Computed values

Within DD-PBE0 on HSE06 geometries, In on Si's site next to interstitial C in diamond cubic Si (Fd-3m) (charge 0, spin 1/2, about Cs symmetry, nucleus: Si with 1 C at 1.80 Å, 3 Si at 2.33 to 2.48 Å and 1 In at 3.02 Å, 1.8 Å from the atom with the most spin) (remark: sensitive to the k-mesh; rough, as it's sensitive to the k-mesh; the isotropic part lacks core polarization) is found to have an isotropic ²⁹Si hyperfine parameter A_iso of 25.5 MHz and an axial spin-dipolar term b of the ²⁹Si A-tensor (A∥ = a_iso + 2b) of -0.81 MHz.